{"compound": "lead diiodate (Pb(IO₃)₂)", "space_group": "P2₁/c", "method": "r²SCAN", "electron mass (at 6° from the normal to the ab plane) [m_e]": 0.84, "electron mass (at 6° from a) [m_e]": 1.7, "electron mass (along b) [m_e]": 2.4}
{"compound": "NaAuNpTe3", "space_group": "Cmcm", "method": "r2SCAN+rVV10", "electron mass (along a) [m_e]": 1.6, "electron mass (along c) [m_e]": 3.2, "electron mass (along b) [m_e]": 6.2}
{"compound": "Ag2In2GeO6", "space_group": "C2/m", "method": "r²SCAN", "electron mass (at 4° from [101]) [m_e]": 0.35, "electron mass (along b) [m_e]": 0.39, "electron mass (at 4° from [10−1]) [m_e]": 0.46}
{"compound": "K5TaO5", "space_group": "C2/c", "method": "r²SCAN", "electron mass (at 4° from [10−1]) [m_e]": 0.62, "electron mass (across that direction) [m_e]": 0.56}
{"compound": "WK₂F₆", "space_group": "P4₂/mnm", "method": "r2SCAN+U", "electron mass (in the ab plane) [m_e]": 42}
{"compound": "PaK₄O₅", "space_group": "P1̄", "method": "r²SCAN", "electron mass (at 19° from the normal to the ac plane) [m_e]": 12, "electron mass (at 8° from [101]) [m_e]": 20, "electron mass (at 17° from [1−1−1]) [m_e]": 49}
{"compound": "GaTlSiO₄", "space_group": "P6₃", "method": "r²SCAN", "electron mass (in the ab plane) [m_e]": 0.81, "electron mass (along c) [m_e]": 0.79}
{"compound": "IrCoNb₂Ge₂", "space_group": "Pm", "method": "r²SCAN", "electron mass (at 17° from the normal to the bc plane) [m_e]": 0.28, "electron mass (along b) [m_e]": 0.29, "electron mass (at 17° from c) [m_e]": 0.30}
{"compound": "Cu₃P₈S₆Cl₃", "space_group": "Pnma", "method": "r²SCAN", "electron mass (along b) [m_e]": 2.9, "electron mass (along a) [m_e]": 4.4, "electron mass (along c) [m_e]": 11}
{"compound": "InNiRbBr₆", "space_group": "P312", "method": "r2SCAN+U+rVV10", "electron mass (in the ab plane) [m_e]": 21, "electron mass (along c) [m_e]": 16}
{"compound": "C16H15N3S2", "space_group": "P-1", "method": "r2SCAN+rVV10", "electron mass (at 6° from a) [m_e]": 2.5, "electron mass (at 5° from the normal to the ac plane) [m_e]": 5.7, "electron mass (at 10° from c) [m_e]": 14}
{"compound": "ThCmO₄", "space_group": "I4₁/amd", "method": "r²SCAN", "electron mass (in the ab plane) [m_e]": 5.9, "electron mass (along c) [m_e]": 29}
{"compound": "Sn3GeSe4", "space_group": "Pmn21", "method": "r2SCAN+rVV10", "electron mass (along c) [m_e]": 0.22, "electron mass (along a) [m_e]": 0.29, "electron mass (along b) [m_e]": 0.43}
{"compound": "AgLiGeF₆", "space_group": "P3̄1c", "method": "r²SCAN", "electron mass (in the ab plane) [m_e]": 0.61, "electron mass (along c) [m_e]": 0.55}
{"compound": "U₂YRb₃Se₆", "space_group": "C2/m", "method": "r2SCAN+rVV10", "electron mass (along b) [m_e]": 0.45, "electron mass (at 9° from a) [m_e]": 0.51, "electron mass (at 9° from the normal to the ab plane) [m_e]": 0.71}
{"compound": "CdCa₅Se₆", "space_group": "C2/m", "method": "r2SCAN+rVV10", "electron mass (at 2° from the normal to the bc plane) [m_e]": 0.34, "electron mass (at 2° from c) [m_e]": 0.41, "electron mass (along b) [m_e]": 0.42}